First-principles data

Q: What does DFT-r2SCAN give for C$_2$InSiTa$_4$ (P$\bar{6}$m2)?
A: The mean ε2 over 800–2500 nm (interband only, no Drude term) is 36.

Q: What does DFT-r2SCAN give for ruthenium monosilicide (RuSi) (Pnma)?
A: The mean ε2 over 800–2500 nm (interband only, no Drude term) is 16.

Q: What does DFT-r2SCAN give for TiNi6Pd (P4/mmm)?
A: The mean ε2 over 800–2500 nm (interband only, no Drude term) is 53.

Task: estimate the DFT-r2SCAN result for GeYZn (P6$_3$/mmc).
Answer: mean ε2 over 800–2500 nm (interband only, no Drude term) 17

Task: estimate the DFT-r2SCAN result for GaIr$_2$MgSr$_2$ (Ibam).
Answer: mean ε2 over 800–2500 nm (interband only, no Drude term) 31

Q: What does DFT-r2SCAN give for Ti2NiSi2 (C2/m)?
A: The mean ε2 over 800–2500 nm (interband only, no Drude term) is 34.

Task: estimate the DFT-r2SCAN result for Ba$_3$Pd$_3$Sn (Cmcm).
Answer: mean ε2 over 800–2500 nm (interband only, no Drude term) 29

Q: What does DFT-r2SCAN give for Ba$_3$In$_4$Sn$_2$ (C2/m)?
A: The mean ε2 over 800–2500 nm (interband only, no Drude term) is 17.

Task: estimate the DFT-r2SCAN result for BaIr2GaSi (P4/nmm).
Answer: mean ε2 over 800–2500 nm (interband only, no Drude term) 32

Task: estimate the DFT-r2SCAN result for MgSb$_3$Zn$_3$ (R$\bar{3}$).
Answer: mean ε2 over 800–2500 nm (interband only, no Drude term) 13

Q: What does DFT-r2SCAN give for Sc2Pt5Zn (Pbam)?
A: The mean ε2 over 800–2500 nm (interband only, no Drude term) is 22.

Q: What does DFT-r2SCAN give for Sc$_2$Si$_2$Zr (P4/mbm)?
A: The mean ε2 over 800–2500 nm (interband only, no Drude term) is 34.

Q: What does r2SCAN+rVV10 give for Ag$_4$Bi$_3$SnSr$_2$ (P$\bar{4}$m2)?
A: The mean ε2 over 800–2500 nm (interband only, no Drude term) is 19.

Task: estimate the DFT-r2SCAN result for BTa$_4$Te$_5$ (C2/m).
Answer: mean ε2 over 800–2500 nm (interband only, no Drude term) 17

Task: estimate the DFT-r2SCAN result for Al$_9$BaSr$_2$ (R$\bar{3}$m).
Answer: mean ε2 over 800–2500 nm (interband only, no Drude term) 58

Q: What does r2SCAN+U give for BaLa$_2$Mn$_2$O$_7$ (I4/mmm)?
A: The mean ε2 over 800–2500 nm (interband only, no Drude term) is 4.9.